## CsKC2 (space group Pnma), (010) surface, 11.7 Å film
r²SCAN+SOC results
remark: doubtful: it includes the strain energy of another functional's geometry
surface energy: 0.28 J/m2

## Cd$_5$S$_4$Se (space group I-4), (100) face, 13.9 Å slab
GGA-PBEsol results
surface energy: 0.76 J/m2

## ScZr$_2$Ni$_2$ intermetallic (space group P4/mbm), (100) face, 14.5 Å slab
MACE-MPA-0 (machine-learned potential) results
surface energy: 1.51 J/m2

## Sc$_3$PdO (scandium palladium oxide) (space group I4/mcm), (100) face, 12.1 Å slab
SevenNet-l3i5 (machine-learned potential) results
surface energy: 0.88 J/m2

## MgZr3 (space group R-3m), (10-10) surface, 9.1 Å film
r²SCAN results
surface energy: 1.52 J/m2

## Ti$_4$Fe$_5$Ga intermetallic (space group P4/mmm), (110) face, 8.2 Å slab
r²SCAN+rVV10 results
remark: doubtful: it includes the strain energy of another functional's geometry
surface energy: 2.31 J/m2

## Ta$_5$Nb$_3$ intermetallic (space group P4/mmm), (110) face, 9.3 Å slab
GGA-PBEsol results
surface energy: 2.45 J/m2

## Cs$_2$TlSb (cesium thallium antimonide) (space group Imm2), (100) face, 9.2 Å slab
r²SCAN+D3(BJ)-ATM+SOC results
remark: doubtful: it includes the strain energy of another functional's geometry
surface energy: 0.28 J/m2

## Ga3NPAs (space group Imm2), (010) surface, 7.4 Å film
DFT-LDA results
remark: doubtful: it includes the strain energy of another functional's geometry
surface energy: 0.84 J/m2

## Ga$_2$In$_2$STe$_5$ (space group Cm), (010) face, 6.2 Å slab
GGA-PBEsol results
remark: doubtful: the cells may differ in a second way, such as a distortion that only some of them made, so their differences needn't come from the stated change
surface energy: 0.37 J/m2

## EuCu$_2$Si$_2$ (europium copper silicide) (space group I4/mmm), (100) face, 4.0 Å slab
GGA-PBEsol results
surface energy: 1.51 J/m2

## Li$_2$ZrF$_6$ (lithium zirconium fluoride) (space group P-31m), (11-20) face, 5.0 Å slab
r²SCAN+D3(BJ)-ATM results
surface energy: 0.60 J/m2

## BaAg$_4$Zn$_4$ intermetallic (space group I4/m), (101) face, 8.1 Å slab
GGA-PBEsol results
remark: doubtful: the cell, or its vacuum, may be too small for this result
surface energy: 0.89 J/m2

## InNb$_4$B$_2$P (space group P-6m2), (11-20) face, 4.9 Å slab
GGA-PBEsol results
surface energy: 2.83 J/m2

## ScSnTe (space group P4/nmm), (001) surface, 8.8 Å film
PET-MAD-S 1.6 (machine-learned potential) results
surface energy: 0.38 J/m2

## Hf$_5$Rh$_4$Cu intermetallic (space group P4/mmm), (110) face, 9.2 Å slab
HISS results
remark: doubtful: it includes the strain energy of another functional's geometry
surface energy: 1.55 J/m2

## Tl$_2$BeSiTe$_4$ (space group I-42m), (100) face, 12.5 Å slab
MS0 results
remark: doubtful: it includes the strain energy of another functional's geometry
surface energy: 0.16 J/m2

## CaP$_4$ (calcium phosphide) (space group P2$_1$/c), (010) face, 5.2 Å slab
PET-OMAD-S+D3(BJ) (machine-learned potential) results
surface energy: 1.01 J/m2

## U$_2$O$_2$Te (space group I4/mmm), (101) face, 11.1 Å slab
SevenNet-0 (machine-learned potential) results
surface energy: 0.86 J/m2

## Ca$_4$N$_2$ClI (space group R-3m), (11-20) face, 3.7 Å slab
HSE results
surface energy: 0.52 J/m2

## NiAu4 (space group I4/m), (110) surface, 8.9 Å film
GGA-PBEsol results
surface energy: 1.41 J/m2

## TiTa$_2$Nb$_2$ intermetallic (space group C2/m), (100) face, 13.4 Å slab
r²SCAN results
surface energy: 2.82 J/m2

## PdZn$_5$ intermetallic (space group Amm2), (110) face, 7.0 Å slab
rev-vdW-DF2 results
remark: doubtful: it includes the strain energy of another functional's geometry
surface energy: 0.80 J/m2

## VCr intermetallic (space group Fd-3m), (111) face, 16.6 Å slab
DFT-LDA results
remark: doubtful: it includes the strain energy of another functional's geometry
surface energy: 3.59 J/m2

## HfNb$_2$IrO$_8$ (hafnium niobium iridium oxide) (space group Cmmm), (100) face, 10.2 Å slab
vdW-DF2 results
remark: doubtful: it includes the strain energy of another functional's geometry
surface energy: 1.65 J/m2

## FrLuS$_2$ (francium lutetium sulfide) (space group P6$_3$/mmc), (11-20) face, 9.9 Å slab
GGA-PBEsol results
surface energy: 0.55 J/m2

## Pd2Au2Al (space group I4/mmm), (001) surface, 9.0 Å film
r²SCAN+SOC results
remark: doubtful: it includes the strain energy of another functional's geometry
surface energy: 1.10 J/m2

## RhCo2Ni (space group P4mm), (110) surface, 5.4 Å film
SevenNet-l3i5 (machine-learned potential) results
surface energy: 2.20 J/m2

## Cs$_2$KI$_3$ (cesium potassium iodide) (space group P-3m1), (11-20) face, 10.5 Å slab
HSE12s results
remark: doubtful: it includes the strain energy of another functional's geometry
surface energy: 0.14 J/m2

## Nb$_2$W intermetallic (space group I4/mmm), (001) face, 9.7 Å slab
r²SCAN results
surface energy: 2.65 J/m2

## Ta$_4$Mo$_3$ intermetallic (space group C2/m), (100) face, 5.1 Å slab
r²SCAN results
surface energy: 3.04 J/m2

## K2PbSeTe (space group P21/m), (010) surface, 11.3 Å film
PET-MAD-S 1.6 (machine-learned potential) results
surface energy: 0.25 J/m2